Relaxed structures from a DFT study of Si on Hf's site next to Si on Hf's site in HfO2 (Pca21)

They can include metastable forms, forms that only their symmetry keeps from distorting, and reference structures, such as a clean host or a free molecule. Many lattices were held, and may come from another functional. Learned potentials proposed many of the starting structures, and made any amorphous part.

A supercell with the defect (46 Hf, 96 O and 2 Si atoms, charge +1, net moment 1 μB), relaxed in HSE06:
144
Lattice="-5.2461 -10.0602 5.0588 -5.2461 5.0301 -10.1176 5.2461 -5.0301 -10.1176" pbc="T T T"
Hf -0.069 -1.105 -17.814
O -1.409 0.174 -16.64
O -1.415 -4.845 -16.444
O -0.746 -2.205 -16.098
Si -4.879 -8.557 -15.207
Hf -2.436 -6.153 -15.152
Hf 0.17 -3.822 -15.187
Hf -2.432 -1.148 -15.244
O -1.203 0.173 -13.999
O -3.841 -5.235 -13.9
O -1.22 -4.835 -13.92
O -3.824 -0.183 -13.926
O -4.576 -7.954 -13.579
O -1.892 -2.189 -13.454
O -1.936 -7.243 -13.408
O -4.536 -2.853 -13.392
O 0.746 -2.801 -13.446
Hf -0.174 -1.171 -12.671
Hf -2.805 1.176 -12.672
Hf -2.734 -8.945 -12.646
Hf -5.441 -6.206 -12.633
Hf -0.219 -6.203 -12.643
Hf -2.813 -3.839 -12.637
Hf 2.373 -3.92 -12.529
O 0.874 -4.957 -11.543
O -4.05 -10.238 -11.386
O -4.12 -5.195 -11.374
O -1.579 -4.907 -11.378
O -4 -0.205 -11.392
O -1.408 0.199 -11.41
O -1.426 -9.902 -11.344
O 3.326 -5.382 -11.232
O -3.387 -7.849 -10.965
O -5.98 -7.215 -10.855
O -0.739 -2.185 -10.906
O -3.363 2.241 -10.898
O -0.721 -7.221 -10.848
O 1.917 -2.85 -10.791
O -3.36 -2.845 -10.846
O -5.969 -2.173 -10.827
Si 3.127 -6.721 -10.287
Hf -2.449 -11.275 -10.053
Hf -5.06 -8.867 -10.134
Hf 0.161 -8.845 -10.061
Hf -2.514 -6.217 -10.109
Hf -5.106 -3.86 -10.093
Hf 0.112 -3.862 -10.074
Hf -2.421 -1.2 -10.125
Hf -5.003 1.059 -10.094
O 4.442 -4.476 -9.146
O -3.814 -10.208 -8.858
O 1.33 -5.141 -8.853
O -1.284 -4.837 -8.851
O -3.824 -0.215 -8.851
O -1.177 -9.877 -8.829
O -3.871 -5.222 -8.839
O -6.489 -4.834 -8.821
O -6.452 0.218 -8.833
O -1.205 0.173 -8.843
O 3.37 -6.975 -8.654
O -4.496 2.175 -8.356
O -1.914 -12.243 -8.254
O -4.506 -7.861 -8.348
O 0.757 -7.864 -8.298
O -7.133 -7.234 -8.337
O -1.883 -7.238 -8.346
O -4.551 -2.858 -8.296
O 0.682 -2.783 -8.298
O -7.182 -2.171 -8.282
O -1.92 -2.178 -8.314
Hf -0.172 -11.254 -7.576
Hf -2.777 -8.889 -7.565
Hf 2.457 -8.854 -7.583
Hf -5.442 -6.21 -7.576
Hf -0.154 -6.157 -7.628
Hf -2.819 -3.854 -7.576
Hf 2.36 -3.834 -7.63
Hf -5.434 -1.193 -7.559
Hf -2.796 1.139 -7.554
Hf -8.1 -3.836 -7.519
Hf -0.187 -1.156 -7.541
O -4.035 -10.261 -6.324
O 1.234 -10.218 -6.337
O -1.397 -9.961 -6.295
O -4.08 -5.201 -6.305
O 1.206 -5.206 -6.318
O -6.805 -4.922 -6.28
O -1.422 -4.846 -6.322
O -4.056 -0.177 -6.327
O -1.426 0.2 -6.256
O -0.641 -12.423 -5.776
O -3.315 -7.901 -5.79
O 1.92 -7.865 -5.82
O -5.917 -7.239 -5.777
O -0.71 -7.225 -5.81
O 1.899 -2.86 -5.793
O -3.346 -2.844 -5.767
O -5.993 -2.213 -5.794
O -0.72 -2.167 -5.775
O -3.339 2.188 -5.812
O -8.636 -2.822 -5.691
Hf 0.169 -8.876 -5.058
Hf -2.436 -6.219 -5.062
Hf -2.455 -11.27 -5.014
Hf -5.05 -8.918 -5.048
Hf -5.067 -3.847 -5.01
Hf 0.167 -3.84 -5.038
Hf -2.464 -1.185 -5.012
Hf -7.609 -6.312 -4.934
O -3.815 -10.245 -3.782
O -1.189 -9.878 -3.779
O -3.79 -5.231 -3.774
O -1.199 -4.86 -3.787
O -3.84 -0.192 -3.814
O -8.924 -5.301 -3.745
O -6.365 -4.893 -3.743
O -1.217 0.218 -3.656
O -4.508 -7.89 -3.254
O -1.893 -7.22 -3.264
O -1.879 -2.212 -3.282
O -1.934 -12.205 -3.217
O -7.071 -7.274 -3.206
O -4.511 -2.858 -3.238
O 0.71 -2.829 -3.249
Hf -2.763 -3.879 -2.552
Hf -2.792 -8.884 -2.514
Hf -5.356 -6.229 -2.455
Hf -0.171 -6.223 -2.526
Hf -0.214 -1.153 -2.457
O -1.408 -4.87 -1.256
O -4.046 -10.233 -1.209
O -1.44 -9.889 -1.249
O -4.028 -5.127 -1.229
O -3.358 -7.852 -0.745
O -5.94 -7.207 -0.669
O -3.253 -2.744 -0.704
O -0.683 -2.327 -0.746
Hf -2.468 -11.243 0.025
Hf -2.461 -6.21 0.029
Hf -5.082 -8.886 0.063
O -3.805 -5.178 1.287
O -3.842 -10.272 1.377
O -4.494 -7.832 1.761
O -4.513 -9.819 3.875
